First-principles data

crystal & space group & system & functional & result \\
\hline
BaCrF6 & #166 & +1% equibiaxial strain in (0001), other strain components zero & MACE-MPA-0 (machine-learned potential) & lowest zone-centre optic mode frequency (negative when imaginary) 50.74 1/cm \\
Ca4Cu3AuGa2 & #8 & +2% equibiaxial strain in (001), other strain components zero & r2SCAN meta-GGA & lowest zone-centre optic mode frequency (negative when imaginary) 57.29 1/cm \\
MgAg2Cu & I4/mmm & +1.2% biaxial strain in the (110) plane & EAM (force field) & lowest zone-centre optic mode frequency (negative when imaginary) 104.4 1/cm \\
hexagonal NbB2 & - & biaxial ε_∥ = +1.6%, (10-10) plane & PBEsol+SOC & lowest zone-centre optic mode frequency (negative when imaginary) 396.7 1/cm \\
Sc2PdAg & Fm-3m & - & r2SCAN meta-GGA & lowest zone-centre optic mode frequency (negative when imaginary) 63.90 1/cm \\
MgSc2Pd3 & #123 & - & HSE06 hybrid DFT & lowest zone-centre optic mode frequency (negative when imaginary) 81.67 1/cm \\
V2Pd8NiRu & #12 & ε_[010] = +0.8%, uniaxial & r2SCAN meta-GGA & lowest zone-centre optic mode frequency (negative when imaginary) -93.73 1/cm \\
Y2ZnIn & #123 & ε_[001] = -2.4%, uniaxial & DFT (PBEsol) & lowest zone-centre optic mode frequency (negative when imaginary) 105.7 1/cm \\
Ta2W5 & #166 & - & DFT (PBEsol) & lowest zone-centre optic mode frequency (negative when imaginary) 133.8 1/cm; phonon contribution to the basal-plane electrical resistivity at 300 K 4.200 micro-ohm cm; c-axis ρ_e-ph at 300 K 4.753 micro-ohm cm; dimensionless electron–phonon coupling λ_el-ph 0.174; mean free path l_e of conduction electrons at 300 K 24.20 nm \\
Cu3Au-type TiPt3 & - & with the lattice vectors of HfPt3 & DFT-LDA & lowest zone-centre optic mode frequency (negative when imaginary) 86.04 1/cm \\
Ga5NP4 & Imm2 & - & r2SCAN meta-GGA & lowest zone-centre optic mode frequency (negative when imaginary) 85.45 1/cm; average lattice thermal conductivity at 300 K 29.45 W m⁻¹ K⁻¹; average κ_L at 300 K (isotopically pure) 30.60 W m⁻¹ K⁻¹ \\
BaPdSnSi2 & #107 & - & MACE-MPA-0 (machine-learned potential) & lowest zone-centre optic mode frequency (negative when imaginary) 80.75 1/cm \\